Computed values

Compound	Space group	System	Functional	Remark	Result
a single Au adatom at a B step (with a triangular microfacet) of Pd(111)	-	-	transition-state theory on r²SCAN+rVV10 with PBEsol's prefactor	this method missed its lab check on barriers; the slab's magnetism may be an artefact	rate per path of hopping along the step's foot (25 °C) 5400 s⁻¹; rate per path of hopping along the step's foot (100 °C) 270000 s⁻¹; rate per path of hopping along the step's foot (250 °C) 2.4e+07 s⁻¹; rate per path of hopping along the step's foot (400 °C) 2.8e+08 s⁻¹
ordered Hf0.5Zr0.5O2	No. 7	Y_Zr defect, spin-polarized, total moment 1 μB at charge state 0 and 0 μB at charge state -1	DFT (r2SCAN)	the same atoms are lower as another defect; such energies were too low in their lab check	vertical emission energy if radiative (electron capture at charge 0) 3.56 eV
V_O at a (110) 180° domain wall in tetragonal PbTiO3	-	a and b fixed to the SrTiO3 lattice, q = +2, defect site (0.5, 0.5, 0) in the paraelectric reference cell, 91 Å² of wall per defect	r²SCAN+rVV10	not checked against measurements; uncorrected for its images' field, which can attract the wall	barrier for the wall to step through the defect (easier direction) 0.027 eV; barrier for the wall to step through the defect (harder direction) 0.028 eV; highest overall climb for the wall to pass the defect (easier direction) 0.614 eV; highest overall climb for the wall to pass the defect (harder direction) 0.615 eV
Janus monolayer SiGeTe2 of SnS type with Si–Te in the top sublayer and Ge–Te in the bottom sublayer	-	in a form that is relaxed from a start with the two planes slid opposite ways, and the metals close together between the chalcogens, on the polar form's lattice	DFT-PBEsol	not checked against measurements; the gap closes, so it's sensitive to the k-mesh	energy relative to the polar form -139.73 meV per 4-atom cell
germanium	-	N_Ge–Si_Ge complex, at the measured lattice, charge -1, Cs symmetry, atom: the defect's Si, with 1 N and 3 Ge as neighbours	DFT (r2SCAN)	-	single-atom (Einstein) wavenumber (stiffest axis, with all other atoms held) 429 cm-1; single-atom (Einstein) wavenumber (middle axis, with all other atoms held) 337 cm-1; single-atom (Einstein) wavenumber (softest axis, with all other atoms held) 323 cm-1
4H-silicon carbide	No. 186	Sc_Si defect, 4H polytype, charge 0, spin 1/2, on the quasi-cubic site of Si, about Cs symmetry, nucleus: C with 3 Si at 1.86 to 1.88 Å and 1 Sc at 2.16 Å, with the most spin	DD-PBE0 on HSE06 geometries	-	isotropic ¹³C hyperfine coupling a 43.9 MHz; axial ¹³C hyperfine coupling b (A∥ = a + 2b) 44.7 MHz; net spin on the atom (in its Voronoi cell) 0.462 electrons
beta-Si3N4	P63/m	B on Si's site next to Si on N's site, on the N site with 3 Si neighbours at a mean 1.73 Å, net spin 1 μB at charge +1 and 0 μB at charge 0	HISS	the same atoms are lower as another defect; from an extrapolated curve; such barriers missed their lab check, and real ones can be far lower	classical capture barrier from the configuration-coordinate curves (hole capture at charge 0) 0.37 eV
silicon	-	As_Si–N_i complex, spin-polarized, total moment 1 μB at charge state +1 and 0 μB at charge state 0	HISS	one charge is never the lowest (negative U); such values missed their lab check	relaxation energy (charge +1, from the geometry of charge 0) 0.38 eV; Huang Rhys factor (charge +1, from the geometry of charge 0) 23; effective phonon energy (charge +1, along the +1/0 configuration coordinate) 17 meV; relaxation energy (charge 0, from the geometry of charge +1) 0.55 eV; Huang Rhys factor (charge 0, from the geometry of charge +1) 17; effective phonon energy (charge 0, along the +1/0 configuration coordinate) 32 meV
amorphous In-Ga-Zn-O (In:Ga:Zn = 3:1:1)	-	In atom (bonded to 5 O at 2.03 to 2.59 Å), no defects, quench #8	r²SCAN with semicore states	such values missed their lab check, which had only other elements; a learned potential made the glass	quadrupole coupling C_Q of ¹¹⁵In 280 MHz
the gas-phase ligand exchange TiH2I2 + AlH3 → TiH3I + AlH2I	-	-	ωB97X-D3(BJ)	-	Ti-I distance (reacting bond in the first reactant) 2.50 Å; Ti-I Mayer bond order (reacting bond in the first reactant) 1.24; Hirshfeld charge on the Ti in the first reactant 0.34 e; Al-H distance (reacting bond in the second reactant) 1.59 Å; Al-H Mayer bond order (reacting bond in the second reactant) 0.95; Hirshfeld charge on the Al in the second reactant 0.49 e
Al(OH)2(H2O)–AsH2 + H2O (aqueous Al–As cleavage, AlAs cluster model)	-	hydrolysis in pure water, 3 additional explicit water molecules	B3LYP-D4/C-PCM	this method missed its lab check; the metal has fewer neighbors than in many solids, so may react far more easily than its film; the metal may hold too few waters; ωB97M-V's barriers on metals are below measured ones	Gibbs energy rise at 25 °C (between the two points that set ωB97M-V's barrier) 52.0 kJ/mol
gaseous BCl(NEtMe)	-	name: chloro(ethylmethylamido)boron	binary-encounter-Bethe (BEB) theory on G0W0 levels//ωB97X-D3(BJ)	not checked against measurements	electron-impact ionization rate coefficient (Maxwellian electrons, kT = 2 eV) 4.7e-16 m³/s; electron-impact ionization rate coefficient (Maxwellian electrons, kT = 3 eV) 3.4e-15 m³/s; electron-impact ionization rate coefficient (Maxwellian electrons, kT = 5 eV) 2.2e-14 m³/s; electron-impact ionization rate coefficient (Maxwellian electrons, kT = 10 eV) 1.1e-13 m³/s